Computed values

TiCuAgTe3 [C2/m]
functional: r2SCAN meta-GGA
density: 6.61 g/cm³
energy above competing phases: 36 meV/atom
cohesive energy: 3.48 eV/atom

CrSiS3 [R-3], temperature: 300, mass of: Si, mass: 72.6
functional: Boltzmann equation in r2SCAN+rVV10, with Si's mass set to 72.6
remark: without scattering by spins
lattice thermal conductivity along b at 300 K by the Boltzmann equation in r2SCAN, with one element's mass changed: 36.33 W/(m K)
lattice thermal conductivity along c at 300 K by the Boltzmann equation in r2SCAN, with one element's mass changed: 2.78 W/(m K)

CaTeO3 [P2_1]
functional: r2SCAN meta-GGA
density: 4.17 g/cm³
energy above competing phases: 16 meV/atom
cohesive energy: 4.69 eV/atom

ScMo2O6 [P21/c]
functional: HSE06 hybrid DFT
electronic permittivity: 7.69
lowest optical vibration at Γ: 133 cm⁻¹
highest vibration at Γ, with the longitudinal shift: 822 cm⁻¹